DFT results

When a Li-on-Ni substitution in rhombohedral NiCu₂Al₂ in R3̄m (1 of 7 replaced) is calculated with r2SCAN, the lattice parameter a is 2.691 Å, the lattice constant c is 30.88 Å, the mean distance between the dopant and its 12 nearest neighbours is 2.645 Å and the ΔV_atom/V_atom is 0.881 %.
When tetragonal magnesium indium selenide in I4̄ is calculated with r2SCAN, the lattice parameter a is 5.889 Å and the lattice constant c is 11.66 Å.
When tetragonal YMn₂Si₂ in I4/mmm is calculated with PBEsol, the lattice parameter a is 3.844 Å and the lattice constant c is 10.23 Å. In experiments on it, a = 3.943, c = 10.51 Å (ThCr2Si2 type, powder, 293 K, neutron diffraction).
We ran r2SCAN on a Te-on-S substitution in orthorhombic AgPS in Pnma (1 of 8 replaced) and found that its lattice parameter a is 12.13 Å, its b is 3.583 Å, its lattice constant c is 5.924 Å, its d_avg (doped site to nearest atom) is 2.462 Å and its ΔV_atom/V_atom is 3.106 %.
We ran r2SCAN on monoclinic LuLi₃Ag₂ in C2/m (remark: doubtful) and found that its lattice parameter a is 10.34 Å, its b is 3.422 Å and its avg. distance from Ag to its 12 NNs is 2.984 Å.
When orthorhombic SrCo₂GeN in Cmcm is calculated with r2SCAN, the lattice parameter a is 3.914 Å, the b is 10.76 Å, the lattice constant c is 6.794 Å, the ρ_calc is 6.779 g/cc, the mean NN distance is 2.053 Å and the shortest interatomic distance d_min is 1.726 Å.
When Ge substituting for Ga (next to 12 Ga) in AgGa7 in Fm-3m (1 in 28) is calculated with r2SCAN, the lattice parameter a is 8.261 Å, the mean distance between the dopant and its 12 nearest neighbours is 2.919 Å and the ΔV_atom/V_atom is 0.237 %.
When Ti substituting for Lu in zircon-type LuVO4 in I41/amd (1 in 6) is calculated with r2SCAN, the lattice parameter a is 6.969 Å, the lattice constant c is 6.169 Å, the mean distance between the dopant and its 8 nearest neighbours is 2.227 Å and the ΔV_atom/V_atom is -2.078 %.
When Zr substituting for Ta in TaW7 in P4/mmm (1 in 4) is calculated with r2SCAN, the lattice parameter a is 4.506 Å, the lattice constant c is 6.379 Å, the mean distance between the dopant and its 8 nearest neighbours is 2.793 Å and the ΔV_atom/V_atom is 0.505 %.
When Fe5Co4Ni in P4/m is calculated with r2SCAN, the lattice parameter a is 6.319 Å, the lattice constant c is 2.870 Å, the ρ_calc is 8.312 g/cc, the mean NN distance is 2.455 Å and the shortest interatomic distance d_min is 2.451 Å.
When an As-on-Ge substitution in tetragonal SrRh₂SiGe in I4mm (1 of 5 replaced) is calculated with r2SCAN, the lattice parameter a is 4.143 Å, the lattice constant c is 10.79 Å, the mean distance between the dopant and its 4 nearest neighbours is 2.474 Å and the ΔV_atom/V_atom is 0.030 %.
When tetragonal Ti₅Rh in P4/mmm is calculated with r2SCAN, the lattice parameter a is 3.032 Å and the lattice constant c is 10.66 Å.
We ran r2SCAN on a S-on-C substitution (next to 6 V) in trigonal NbVC in P3m1 (1 of 12 replaced) and found that its lattice parameter a is 3.054 Å, its lattice constant c is 14.21 Å, its mean distance between the dopant and its 6 nearest neighbours is 2.204 Å and its ΔV_atom/V_atom is 1.870 %.
We ran PBEsol on tetragonal Sr₂RuRhSi₂ in P4̄m2 and found that its lattice parameter a is 4.172 Å and its lattice constant c is 7.771 Å.
When monoclinic La₃Y₂ScTe₆ in C2/m is calculated with r2SCAN, the lattice parameter a is 19.47 Å, the b is 4.411 Å and the lattice constant c is 8.957 Å.
When trigonal Mg₂HgZnTe₄ in P3m1 is calculated with r2SCAN, the lattice parameter a is 4.523 Å, the lattice constant c is 14.86 Å, the ρ_calc is 5.203 g/cc, the mean NN distance is 2.751 Å and the shortest interatomic distance d_min is 2.664 Å.
When an In-on-Zn substitution (next to 8 Ni) in trigonal ZrNi₃Zn₂ in P3̄m1 (with 25% indium) is calculated with r2SCAN, the lattice parameter a is 4.268 Å, the mean distance between the dopant and its 8 nearest neighbours is 2.601 Å and the ΔV_atom/V_atom is 4.266 %.
When SnAu2SbBi2 in Cm is calculated with PBEsol, the lattice parameter a is 7.989 Å, the b is 4.634 Å, the lattice constant c is 9.116 Å, the ρ_calc is 10.85 g/cc, the mean NN distance is 2.865 Å and the avg. distance from Sn to its 4 NNs is 2.869 Å.
We ran r2SCAN+D3(BJ) on CaOBr in C2/m and found that its lattice parameter a is 6.294 Å, its b is 4.433 Å and its lattice constant c is 9.273 Å.
We ran r2SCAN+D3(BJ) on rhombohedral LaHCl₂ in R3m and found that its lattice parameter a is 4.037 Å and its lattice constant c is 19.32 Å.
When a Cd-on-La substitution in monoclinic lanthanum(III) tungstate in C2/c (1 of 4 replaced) is calculated with HSE06, the lattice parameter a is 8.038 Å, the b is 11.90 Å, the lattice constant c is 11.60 Å, the mean distance between the dopant and its 8 nearest neighbours is 2.567 Å and the ΔV_atom/V_atom is -0.283 %.
We ran r2SCAN on TiFe6Sn6 in P6/mmm (remark: not the ground state) and found that its lattice parameter a is 5.319 Å and its lattice constant c is 8.936 Å.
When Al substituting for Pd (site 1 of 4) in Pd20Te7 in R-3 (1 in 20) is calculated with r2SCAN, the lattice parameter a is 12.04 Å, the lattice constant c is 11.28 Å, the mean distance between the dopant and its 10 nearest neighbours is 2.735 Å and the ΔV_atom/V_atom is 1.466 %.
We ran r2SCAN on MgZn4 in C2/m and found that its lattice parameter a is 8.736 Å, its b is 4.047 Å and its lattice constant c is 6.177 Å.
When a Si-on-P substitution in rhombohedral Al₈PAs₇ in R3 (1 of 4 replaced) is calculated with r2SCAN, the lattice parameter a is 9.827 Å, the lattice constant c is 12.00 Å and the ΔV_atom/V_atom is 0.182 %.
We ran r2SCAN on SrAg4 in I4/mmm and found that its lattice parameter a is 4.378 Å, its lattice constant c is 12.11 Å, its ρ_calc is 7.425 g/cc, its mean NN distance is 2.852 Å and its shortest interatomic distance d_min is 2.678 Å.
We ran r2SCAN on Re substituting for Si in ThSi2-type YSi2 in I41/amd (1 in 20) and found that its lattice parameter a is 4.092 Å, its lattice constant c is 13.85 Å, its mean distance between the dopant and its 3 nearest neighbours is 2.305 Å and its ΔV_atom/V_atom is 0.919 %.
When hexagonal AuZn₅ in P6̄2m is calculated with r2SCAN, the lattice parameter a is 4.790 Å and the lattice constant c is 4.380 Å.
When monoclinic Fe₅Co₆In in C2/m is calculated with r2SCAN, the lattice parameter a is 7.086 Å, the b is 12.22 Å, the lattice constant c is 4.069 Å, the ρ_calc is 8.598 g/cc, the mean NN distance is 2.435 Å and the avg. distance from In to its 14 NNs is 2.712 Å.
We ran r2SCAN+D3(BJ) on an O-on-Cl substitution in monoclinic ThSe₂Cl₂ in C2/m (1 of 12 replaced) and found that its lattice parameter a is 6.874 Å, its b is 13.46 Å, its lattice constant c is 6.839 Å, its mean distance between the dopant and its 2 nearest neighbours is 2.127 Å and its ΔV_atom/V_atom is -1.453 %.
We ran PBEsol on a (001) film of LuSn₂ (roughly 8 angstroms thick) and found that its lattice parameter a is 4.320 Å, its b is 15.79 Å, its mean NN distance is 3.008 Å and its vertical height h between the lowest and highest atoms is 6.689 Å.
We ran HSE06 on a Zr-on-Zn substitution in cubic zinc telluride (1 of 16 replaced) and found that its lattice parameter a is 6.184 Å, its mean distance between the dopant and its 4 nearest neighbours is 2.850 Å and its ΔV_atom/V_atom is 1.899 %.